DFT results

Crystal, Symmetry, System, Method, Remark, Result
NbVO₅ (010), P2₁/m, thickness t = 5.5 Å, PBEsol+U, -, valence band maximum below the vacuum level 7.06 eV
MnCo4, I4/m, "(110) surface, 11.6 Å film", DFT-HSE06, -, density of electronic states g(E) within roughly 0.2 eV on either side of the Fermi level 0.255 states/eV per atom; spin polarization ratio near the Fermi energy -24.70 %; highest spin moment of any atom 3.900 μ_B
ZrB2, P-3m1, "Pd substituting for Zr, 1 in 18", DFT-HSE06, -, density of electronic states g(E) within roughly 0.4 eV on either side of the Fermi level 0.132 states/eV per atom
PtAs, P3̄m1, -, N12, -, density of electronic states g(E) within roughly 0.4 eV on either side of the Fermi level 0.409 states/eV per atom
HgZnS2, -, "(110) film, about 8 Å thick (on the ordered crystal's own axes), with Te for the outermost S", DFT-r2SCAN, -, electron affinity χ 3.80 eV
Sc₆Co₃As₂P, C2, -, DFT-r2SCAN, -, computed E_gap 0.00 eV
CaBiO₂Cl (110), P2₁/m, thickness t = 10.2 Å, DFT (LDA), doubtful: it includes the strain energy of another functional's geometry, surface energy σ 0.60 J/m^2
Ca₂IrZn₆ (101̄0), P3̄m1, thickness t = 9.6 Å, DFT-PBEsol, doubtful, density of electronic states g(E) within roughly 0.2 eV on either side of the Fermi level 0.438 states/eV per atom
Mn₅Fe, Cmmm, -, MEAM (force field), -, lowest zone-center optical phonon frequency (negative if imaginary) 101.9 cm-1
Sr₂Au₃Ag, Cm, "neutral V_Au center (site 3 of 3), 24-atom simulation cell, with respect to the elemental phases", DFT-PBEsol, -, formation enthalpy 1.29 eV
HfSbTe₄, C2/m, -, r²SCAN+D3(BJ), -, ΔEf -0.49 eV per atom
ordered In₀.₅Ga₀.₅Sb (010), Pmc2₁, thickness t = 7.7 Å, DFT-r2SCAN, -, electron affinity χ 3.97 eV
Ti₃Sn, Pm3̄m, "Ta_Sn center, 1 of 8 replaced", DFT-HSE06, -, substitution energy E_sub 1.19 eV
HfTiIr4Ga2, Cmmm, -, SOGGA, -, volume per atom 14.6 Å³/atom
MgSc₂O, R3m, -, optB86b-vdW, -, density of electronic states g(E) within roughly 0.2 eV on either side of the Fermi level 0.789 states/eV per atom; average Fermi velocity 2.615 10⁵ m/s
ordered CuGa₀.₅Al₁.₅, P4̄m2, "Co_Cu center, 1 of 8 replaced", DFT-r2SCAN, -, lattice constant a 4.042 angstrom; unit-cell edge length c 5.720 angstrom; avg. dopant–NN distance (8 neighbors) 2.401 angstrom; lattice volume change on a per-atom basis -0.501 %